Computed values

formula; space group; functional; modulus of rigidity (G) [GPa]; Young's modulus [GPa]; Poisson's ratio (μ); mass density [g/cm3]; bulk modulus [GPa]; A_U
BaSr3Zn8; P3m1; r2SCAN meta-GGA; 20.3; 51.6; 0.27; 5.57; 36.7; 0.44
inverse Heusler Fe2NiAl; -; r2SCAN meta-GGA; 99.7; 253; 0.27; 7.06; 181; 1.2
Cu3Au3Ga; P63/m; r2SCAN meta-GGA; 24.1; 68.5; 0.42; 13.7; 145; 0.59
Ce6Mg23Ge; Fm-3m; r2SCAN meta-GGA; 22.3; 56.1; 0.26; 3.15; 39.0; 0.76
ThNi2Al3; P6/mmm; r2SCAN meta-GGA; 83.8; 207; 0.24; 7.27; 132; 0.08
Ba2MgH6; P-3m1; r2SCAN meta-GGA; 32.9; 77.5; 0.18; 3.99; 40.1; 0.26
CuP2Se; Pbca; r²SCAN+rVV10; 27.6; 69.6; 0.26; 4.49; 43.3; 2.2
Ge5F12; P21/c; r²SCAN+rVV10; 15.3; 36.6; 0.20; 4.07; 19.8; 1.0